AlInO$_{4}$Sr (P2$_{1}$/m, monoclinic) | r²SCAN | formation energy -2.7 eV atom⁻¹
Nb$_{3}$Te$_{4}$V$_{2}$ (C2/m, monoclinic) | r²SCAN | formation energy -0.5 eV atom⁻¹
FeGa3O6 (R3m) | r2SCAN+rVV10 | formation energy -1.9 eV atom⁻¹
Cu$_{3}$LaO$_{6}$ (P2$_{1}$/m, monoclinic) | r²SCAN | formation energy -1.4 eV atom⁻¹
K4ScTi3Te8 (R-3m) | r²SCAN | formation energy -1.1 eV atom⁻¹
Ga$_{4}$HfO$_{24}$Sr$_{7}$Ta$_{4}$ (P1, triclinic) | r²SCAN | formation energy -3.0 eV atom⁻¹
ScFe (R-3m) | r²SCAN | formation energy -0.1 eV atom⁻¹
orthorhombic PtHfIrO6 (#31) | r2SCAN+rVV10 | formation energy -1.8 eV atom⁻¹
CrGa$_{5}$Ti$_{2}$ (P4/mmm, tetragonal) | r²SCAN | formation energy -0.4 eV atom⁻¹
MoNb$_{2}$Zn$_{6}$ (Cmc2$_{1}$, orthorhombic) | r²SCAN | formation energy -0.2 eV atom⁻¹
Gd2RuO5 (P21/c) | r²SCAN | formation energy -2.8 eV atom⁻¹
Cu$_{3}$P$_{2}$V (R-3m, rhombohedral) | r2SCAN+rVV10 | formation energy -0.2 eV atom⁻¹